formula, system, method, remark, (+1/-1) charge transition level above the Si VBM [eV]
H interstitial near the Si(001) interface with HfO₂, "0.7 Å into the amorphous HfO2 from interface 1, the upper (001) face of Si against HfO2, bonded to 1 O at charge +1, bonded to 1 Hf + 1 Si at charge -1", r²SCAN, one site in one model; one charge is only metastable; its depth differs with its charge; the same calculation in HSE06 missed its lab check, 1.04